Crystal, Symmetry, Case, Theory, "Defect's formation energy in mid-gap, under the growth that favours it [eV]"
SrPdTeO6, P312, Pd vacancy, "the study of a defect (r2SCAN, against HSE06's band edges)", 6.10
PbS, Pnma, S-site Cl, "the study of a defect (r2SCAN+rVV10, against HSE06's band edges)", -0.18